Simulation summary

CH3N(CH)CH3 adsorbed on Ru(0001) / optB88-vdW//rev-vdW-DF2 (remark: the same calculation in rev-vdW-DF2 missed its lab check; some starts fell apart, so it may be short-lived) / ΔE_f (vs. CH4(g), NH3(g), H2(g)) 1.93 eV
Mo (molybdenum) in Im-3m, interstitial-interstitial H–N complex, periodic simulation cell of 108 sites / RPBE on rescaled r2SCAN geometries (remark: not checked against measurements; the interaction reaches far, so further shells and periodic images may matter; only an order of magnitude, with no vibrational entropy) / log₁₀ K_pair at 100 °C (dilute-limit equilibrium ratio of pair concentration to the product of isolated-solute concentrations, all per host atom) 1.7 / log₁₀ K_pair at 400 °C (dilute-limit equilibrium ratio of pair concentration to the product of isolated-solute concentrations, all per host atom) 1.2
Si3N4 (trisilicon tetranitride), recoil event initiated on the silicon sublattice, structure: β-Si3N4, coordination: 4 N, cell: 182 atoms, temperature: 0 K, knock-on direction: [-0.11 -0.13 0.24 1], angle from direction to a bonded neighbor: 23°, impact parameter: 0.7 Å to N 1.6 Å ahead, recoil energy: 56.3 eV, one trajectory / r²SCAN (remark: not checked against measurements) / total formation energy of the relaxed residual defects 10.37 eV
defect-free Si-O bonding site near the interface of an a-SiO2 film on a-InGaZnO4 (model 2), 2.1 Å into the amorphous SiO2 from interface 1, total charge 0, reaction: Si-O + a free H atom → Si• + H-O / HISS (remark: one path at one site in one model; an end point may not be fully relaxed; the path dips below its start; not checked against measurements) / energy of the initial state relative to the neutral site alone and a free H atom 0.11 eV
H-covered Si(001)-2×1, reaction H* + H* → H2(g) (recombinative desorption; both atoms leave one Si atom) with both atoms from the first of two neighbouring top atoms that aren't dimerised (SiH-H and GeH-H), lateral cell area of 2.36 nm² / ωB97M-V//r2SCAN+rVV10 (remark: not checked against measurements) / overall reaction energy, products separated 1.82 eV / energy change of reaction up to the adsorbed products 2.02 eV
the gas-phase dissociative electron attachment e⁻ + SbOBr2 → SbBr2⁻ + O / ωB97M-V//ωB97X-D3(BJ) (remark: not checked against measurements; a ground state's spin is unsure) / thermodynamic threshold energy at 0 K 0.94 eV
ZrCl4 on an isolated monolayer of WSe2, non-dissociative adsorption, θ = 0.66 nm⁻² / RPBE-D3//r2SCAN+rVV10 (remark: not checked against measurements) / adsorption energy E_ads (negative = exothermic) -0.54 eV
Si0.5Ge0.5(100)-(2×1) with H-capped dimers (one H per dimer atom) and adsorbed SiH2, coverage 0.82 per nm², reacted: its Si on 1 Ge and 1 Si, inserted into a surface bond, and in the surface 1 Ge-Si bond opened / ωB97M-V//r2SCAN+rVV10 (remark: not checked against measurements; one random arrangement of the alloy) / reactive adsorption energy from the gas (negative if exothermic) -2.97 eV
gas-phase reaction TaCl4(NHiPr) → TaCl4 + NHiPr / CCSD(T)//PBE0-D3(BJ) (remark: not checked against measurements) / bond dissociation enthalpy (BDE) at 298 K 346.9 kJ/mol
wurtzite AlN with Sc on 50% of the cation sites, (0001) film at 0% biaxial strain, one quasi-random Al24Sc24N48 cell, uniform polarization reversal through the layered hexagonal structure / r²SCAN (remark: not checked against measurements) / polarization switching barrier 100.6 meV per formula unit / E_reversed − E_initial (dopants fixed in place) 2.4 meV per formula unit
reaction of [Mn(H2O)6]²⁺ with NO3⁻ in water to give [Mn(NO3)(H2O)5]⁺ and H2O, ligand, in any protonation state: nitrate / ωB97M-V/C-PCM//B3LYP-D4 with no outer waters (remark: the same calculation in ωB97M-V/SMD missed its lab check) / log10 of the association constant at 25 °C 3.7
atomic F adsorbed on hydroxylated rutile SnO2(110), with 4.7 terminal OH and 4.7 bridging OH per nm², coverage 0.78 per nm², reacted: HF (with H from the surface, unbound) / ωB97M-V//r2SCAN+rVV10 (remark: not checked against measurements; depends on the slab's thickness; other products may be lower) / reactive adsorption energy from the gas (negative if exothermic) -1.10 eV
gas-phase dissociation n-C3F7⁻ → C3F6⁻ + F, parent molecule: heptafluoropropyl radical / ωB97M-V//ωB97X-D3(BJ) (remark: not checked against measurements) / dissociation energy at 0 K 4.26 eV
gas-phase dissociation Sn(nBu)Cl2 → Sn(nBu)Cl + Cl / PBE0-D3(BJ)//ωB97X-D3(BJ) (remark: not checked against measurements) / bond dissociation energy (BDE) at 0 K 2.63 eV
gas-phase reaction SbCl3(NH2Me) → SbCl3 + MeNH2 / a collision-limit estimate on r2SCAN-D4//PBE0-D3(BJ) (remark: not checked against measurements) / log10 of an upper bound on the high-pressure rate constant in s⁻¹ at 200 °C 11.5 / log10 of an upper bound on the high-pressure rate constant in s⁻¹ at 300 °C 12.6
Ti(N(CH3)2)2N adsorbed on N/Ti-terminated TiN(100) / optB88-vdW//rev-vdW-DF2 (remark: the same calculation in rev-vdW-DF2 missed its lab check) / reaction energy to form it from solid titanium and gaseous CH4, NH3 and H2 0.21 eV
alpha-aluminum(III) oxide in R-3c, native O interstitial complexed with a Si atom occupying an Al lattice site, minimum-energy configuration at every charge state / r²SCAN (remark: not checked against measurements) / lowest principal value of the elastic dipole tensor for q = -1, E_F = E_VBM (positive = expansive) 0.4 eV / intermediate principal double-force moment of the defect (elastic dipole, positive = expansive), charge -1, Fermi level at the top of the valence band 16.5 eV / highest elastic dipole principal value for the defect with charge -1, Fermi level at the top of the valence band (expansion positive) 20.9 eV
OH-terminated amorphous SiO2 (4.1 OH nm⁻²), reaction O-H* + Ru(dmpd)2 → O-Ru(dmpd)* + Hdmpd (Ru(dmpd)2 = bis(2,4-dimethylpentadienyl)ruthenium), slab cell with a surface area of 1.45 nm² / ωB97M-V//r2SCAN+rVV10 (remark: not checked against measurements; one patch of a glass that a learned potential made; the slab has a lower form) / ΔE, separated reactants → adsorbed products -0.67 eV / energy of the separated products relative to the separated reactants 0.88 eV / reaction energy from the separated reactants to the separated products, with the surface annealed 0.83 eV / product desorption energy 1.55 eV
SiH4 on chlorinated monoclinic HfO2(-111) with 2.3 singly coordinated (terminal) and 6.9 bridging Cl per nm², non-dissociative adsorption, θ = 0.76 nm⁻² / rev-vdW-DF2//r2SCAN+rVV10 (remark: not checked against measurements) / adsorption energy E_ads (negative = exothermic) -0.18 eV
amorphous InGaZnO4 with a surface OH density of 6.9 nm⁻², surface In atom (bonded to 4 O, and to 2 F of the adsorbate; 1.2 Å below the adsorbate-free surface's top heavy atom) beside reacted ClF3 (split into ClF2O (with O from the slab, on In) and F (on In)), θ = 0.86 nm⁻² / r2SCAN+rVV10 (remark: one small patch, and a learned potential made the glass; the surface is metastable, as it has a lower form; other products may be lower) / shortest In–O bond length 2.05 Å / In-O bond length (max) 2.41 Å / min. In-F bond length (F in adsorbate) 2.09 Å / d_max(In–F_ads) 2.15 Å
zinc-blende GaAs in F-43m, P on Ga's site, charge +1, spin 1/2, about C3v symmetry, nucleus: Ga with 4 As at 2.45 to 2.46 Å, 6.16 Å from the atom with the most spin, mean of 6 alike / HSE (remark: the isotropic part lacks core polarization) / ⁶⁹Ga A-tensor eigenvalue of least magnitude 43.3 MHz / ⁶⁹Ga A-tensor eigenvalue of intermediate magnitude 43.7 MHz / principal value of A(⁶⁹Ga) with the greatest magnitude 47.6 MHz
Cd-substituted ZnO in the layered hexagonal phase, kept flat, with Cd at 33.3% cation-site occupancy, no applied stress, one SQS realization with cell contents Zn32Cd16O48 / r²SCAN (remark: not checked against measurements) / unit-cell dimension a 3.553 Å / lattice constant c 4.610 Å
aqueous-phase reaction between SiF(CH2SiH3)3 and H2O forming SiH3(CH3) and SiF(OH)(CH2SiH3)2, 1 M undissociated species in pure water, implicit solvent only / PBE0-D3(BJ)/SMD//B3LYP-D4 (remark: checked against only a few measurements) / free energy of reaction ΔG_r (T = 25 °C) -89.0 kJ/mol
reaction Ir(EtCp)(cod)* → Ir(cyclo[CCH2CH2CHCHCH2CH2CH])(EtCp)* + H* on Ir(111) precovered with 3.7 NH per nm², 1.61 nm² cell, cod: 1,5-cyclooctadiene / optB88-vdW//rev-vdW-DF2 (remark: the same calculation in rev-vdW-DF2 missed its lab check on clean surfaces' barriers; the search may have missed a lower arrangement of the layer; it binds differently on the clean surface) / transition-state destabilization relative to the clean surface, both energies referenced to the gas (positive = less stable) 0.29 eV
perovskite SrTiO3 with 2 Ta for Ti and 1 Sr vacancy in 4 formula units, lowest arrangement found, stress-free, space group C2, pseudocubic axes a ≤ b ≤ c / DFT-LDA (remark: not checked against measurements) / length of lattice vector a 3.871 Å / b-axis lattice constant 3.885 Å / lattice parameter c 3.903 Å / V/f.u. 58.71 Å^3 / average cation–anion–cation bond angle between linked octahedra 169.0 degrees
CaF2 in Fm-3m, fluorite-type structure, in tension along [100], other stresses relaxed / GGA-PBEsol (remark: the same calculation in r2SCAN missed its lab check; in r2SCAN an instability sets in before the peak) / ideal tensile strength (ITS, first local maximum in true stress) 40.0 GPa
zinc-blende boron monophosphide, As atom occupying a B lattice site, 1 × 10²⁰ cm⁻³ defects in the +1 charge state, 1 unpaired electron each, excluding scattering by free carriers / HSE06 (partly with r2SCAN force constants) + T-matrix and Boltzmann transport (remark: the same calculation in r2SCAN missed its lab check on dopants that give free carriers; leaves out scattering by the defect's spin or reorientation; from a small supercell, whose images affect the defect strongly) / suppression of the phonon thermal conductivity at 300 K 70 % / thermal resistivity increment ΔW (300 K) 4.4 m K/kW
cleavage of bromine from surface-bound SiH3Br, with SiH3 and Br both staying adsorbed, on TaSi2(10-12) terminated by silicon / optB88-vdW//rev-vdW-DF2 (remark: the same calculation in rev-vdW-DF2 missed its lab check; it probably has a faster way to split) / barrier height from the adsorbed reactant to the transition state 0.35 eV / transition-state energy referenced to the vapour-phase reactant -0.08 eV
Lu3Ni8Al in P63/mmc, r2SCAN-optimized geometry / r2SCAN with spin–orbit coupling + Boltzmann transport with a constant relaxation time (remark: the same calculation in r2SCAN missed its lab check on Hall coefficients for a constant mean free path) / normal Hall coefficient at 295 K (low field along a, negative for n-type conduction) -3.87 ×10⁻¹⁰ m³/C / ordinary Hall coefficient R_0 in the low-field limit (T = 295 K, H ∥ c, negative for electrons) 12.1 ×10⁻¹⁰ m³/C / orientationally averaged weak-field ordinary Hall coefficient at 295 K 1.44 ×10⁻¹⁰ m³/C
unmodified copper (111), ordered monolayer of the phosphonic acid C12H11O3P (R-PO(OH)2 → RPO3H* + ½ H2, R = biphenyl-4-yl) / rev-vdW-DF2 (remark: this kind of calculation missed its lab check) / surface density that minimises the energy per adsorbed molecule (3.64, 4.55 and 5.21 compared) 3.64 molecules/nm²
SiC (carborundum) in P63mc, H interstitial at the (4,4) quadruple Shockley stacking fault on the (0001) plane, 4H, Zhdanov sequence towards the Si face, q = +1 / HSE06 on r2SCAN geometries (VASP) (remark: not checked against measurements; a relaxation didn't converge; uncertain by about 0.01 eV from the potential step across the fault) / energy of segregation from the guest's lower-energy side of the polar fault to its preferred site within or next to the fault (negative when bound) 0.074 eV
P21/c monoclinic phase of Hf0.5Zr0.5O2 with Al dopants at 12.5% of cation sites and charge-neutralizing O vacancies at 3.12% of sites, lattice-matched to the polar phase's (111) plane under -2% biaxial strain, own minimum-energy orientation, cation disorder from a single Hf14Zr14Al4O62 SQS / r2SCAN+rVV10 (remark: the monoclinic phase is strongly distorted) / mean Al charge state from Bader partitioning, positive for electron loss 2.59 e / mean Hf charge state from Bader partitioning, positive for electron loss 2.72 e / mean Zr charge state from Bader partitioning, positive for electron loss 2.68 e / mean O charge state from Bader partitioning, positive for electron loss -1.39 e